DFT results

According to r2SCAN+rVV10, HgZn$_3$S$_4$ in P$\bar{4}$3m, No. 215 has a shear modulus of 27 GPa and a Young's modulus of 72 GPa. At the r2SCAN level, the (221) face of BaPd$_3$Ag$_2$ in Cmmm, No. 65 shows a work function of 3.47 eV. According to r2SCAN, HfTi$_3$N in C2/m, No. 12 has a volume of 15.5 Å³ per atom. At the r2SCAN level, Mn6Ga2C in Fm-3m shows a volume of 13.1 Å³ per atom. At the the study of doping limits (r2SCAN, against HSE06's band edges) level, Pb5ZrTi4O15 in Cmm2 shows a n-type doping limit below the conduction-band bottom of 0.83 eV and a p-type doping limit above the valence-band top of 0.49 eV. At the LDA level, Nb3AlC2 in P63/mmc shows a calculated band gap of 0.00 eV. According to r2SCAN+U+rVV10, W3O8 in Pbam has a density of 8.12 g/cm³, an energy above competing phases of 26 meV/atom and a states at Fermi level of 0.07 per eV per atom. At the r2SCAN level, BaPt$_2$Ga$_3$ in Cmcm, No. 63 shows a calculated band gap of 0.00 eV. At the r2SCAN level, Ba5Y8Zn4O21 in I4/m shows a density of 6.13 g/cm³, an energy above competing phases of -6 meV/atom and a cohesive energy of 6.01 eV/atom. At the r2SCAN level, a neutral O vacancy (VO) in Bi$_3$(TeO$_6$)(BO$_3$) in P6$_3$, No. 173 shows a change of the net moment by a vacancy of 0.00 μB. According to r2SCAN, Ca$_{48}$GaGe$_7$O$_{64}$ in Fm$\bar{3}$m, No. 225 has a calculated band gap of 0.00 eV. According to the study of a defect (r2SCAN, against HSE06's band edges, with one trapped carrier's self-interaction removed), interstitial Zn (Zn$_{\mathrm{i}}$) in LaNb$_7$O$_{12}$ in P2$_1$/c, No. 14 has a defect's formation energy in mid-gap, under the growth that favours it of 1.81 eV and an interstitial's formation energy in mid-gap, from its element of 1.81 eV.